At the r²SCAN level, HfMg3Rh4 (space group P4/mmm) shows a modulus of elasticity in shear of 75.0 GPa, an E of 192 GPa, a ν of 0.28, a crystal density of 9.00 g/cm³, a bulk modulus B of 145 GPa and an elastic anisotropy (universal index) of 0.02.

According to r²SCAN, AsGeHf2 (space group R-3m) has a modulus of elasticity in shear of 74.5 GPa, an E of 187 GPa, a ν of 0.26, a crystal density of 10.6 g/cm³, a bulk modulus B of 128 GPa and an elastic anisotropy (universal index) of 1.3.